- gas-phase dissociation Zn(NHMe)⁻ → Zn + NHMe⁻: ωB97M-V//ωB97X-D3(BJ) (remark: not checked against measurements) 0 K dissociation energy 1.49 eV
- the gas-phase dissociation CClBrI⁻ → CClBr + I⁻: ωB97M-V//ωB97X-D3(BJ) (remark: not checked against measurements) 0 K dissociation energy 0.88 eV
- the gas-phase dissociation MoEtCl4⁺ (rearranged) → MoCl4⁺ + C2H5: ωB97M-V//ωB97X-D3(BJ) (remark: not checked against measurements) 0 K dissociation energy 2.14 eV
- the gas-phase dissociation Si(OH)2(OMe)2⁺ → Si(OH)2(OMe)⁺ + OCH3: ωB97M-V//ωB97X-D3(BJ) (remark: not checked against measurements) 0 K dissociation energy 1.90 eV
- gas-phase dissociation Sn(OEt)⁻ → Sn + OEt⁻: ωB97M-V//ωB97X-D3(BJ) (remark: not checked against measurements; an atom's spin-orbit lowering may be too small) 0 K dissociation energy 2.44 eV
- gas-phase dissociation InCl(OiPr)⁺ → In(OiPr)⁺ + Cl: ωB97M-V//ωB97X-D3(BJ) (remark: not checked against measurements; the ion is at best metastable) 0 K dissociation energy 2.79 eV
- gas-phase dissociation ZrCp(NH2)⁺ → ZrCp⁺ + NH2: ωB97M-V//ωB97X-D3(BJ) (remark: not checked against measurements) 0 K dissociation energy 4.16 eV
- separation of Ga(SH)⁺ into Ga⁺ and SH fragments in vacuum: ωB97M-V//ωB97X-D3(BJ) (remark: not checked against measurements) 0 K dissociation energy 0.56 eV
- gas-phase dissociation MoO2(OMe)2⁺ → MoO2(OMe) + OCH3⁺ (rearranged): ωB97M-V//ωB97X-D3(BJ) (remark: not checked against measurements) 0 K dissociation energy 1.02 eV
- gas-phase dissociation Nb(NEt2)⁻ → Nb + NEt2⁻: ωB97M-V//ωB97X-D3(BJ) (remark: not checked against measurements) 0 K dissociation energy 3.23 eV
- reaction TiF$_{2}$(OH)⁺(g) → TiF(OH)⁺(g) + F(g): ωB97M-V//ωB97X-D3(BJ) (remark: not checked against measurements) 0 K dissociation energy 4.86 eV
- gas-phase dissociation YCl3(OMe2)⁺ → YCl3 + Me2O⁺: ωB97M-V//ωB97X-D3(BJ) (remark: not checked against measurements) 0 K dissociation energy 1.34 eV
- gas-phase dissociation Cr(acac)2⁺ → Cr(acac)⁺ + acac, acac: acetylacetonato: ωB97M-V//ωB97X-D3(BJ) (remark: not checked against measurements) 0 K dissociation energy 4.35 eV
- gas-phase dissociation AsCl2(OtBu)⁺ → AsCl(OtBu) + Cl⁺: ωB97M-V//ωB97X-D3(BJ) (remark: not checked against measurements; the ion is at best metastable) 0 K dissociation energy 6.76 eV
- gas-phase dissociation CuCp(SMe2)⁺ → CuCp + Me2S⁺: ωB97M-V//ωB97X-D3(BJ) (remark: not checked against measurements) 0 K dissociation energy 3.26 eV
- gas-phase dissociation Me-amd⁻ → CH3NC(CH3)N⁻ + CH3, parent molecule: the neutral radical of the N,N'-dimethylacetamidinato ligand: ωB97M-V//ωB97X-D3(BJ) (remark: not checked against measurements) 0 K dissociation energy 3.08 eV